Computed values

compound  system  method  remark  effective activation Gibbs energy at 25 °C (maximum rise above the lowest preceding minimum, reactants included) [kJ mol⁻¹]
hydrolysis of the Si-Si bond in Si(SiH₃)(OH)₂-SiH₃ (a cluster model of silicon) in aqueous solution  1 further explicit water, in pure water, an alternative to the lowest path found, direct path with no adduct  DLPNO-CCSD(T)/CBS//B3LYP-D4 plus ωB97M-V/SMD solvation  this method missed its lab check  131.0